With PBEsol, we obtain for the band of the O-H stretch of hydrogen-bonded OH bonded to two Al (2 modes per cell) at the reacting site before the step O-H* + MoOCl4 → O-MoOCl3* + HCl on hydroxylated (0001) surface of α-Al2O3 at a bridging OH coverage of 15.3 nm⁻² (computational cell 1.4 nm² in area) (remark: not checked against measurements) an infrared intensity per cell for polarization perpendicular to the surface of 0.4 km/mol.

Calculations on the band of the Si-N stretch of NH2 bonded to Si (mixed with the motion of the slab's own bonds; one mode per cell) at the reacting site after the step N-H* + HfCp(NMe2)3 → N-Hf(C5H5)(NMe2)2* + HNMe2 on β-Si3N4(0001) with NH2 and NH coverages of 6.0 and 6.0 nm⁻² (computational cell 1.5 nm² in area) with PBEsol (remark: not checked against measurements; the product may have lower forms; rough, from few k-points) yield an integrated IR absorption intensity per cell, summed over both in-plane polarisations of 130 km/mol.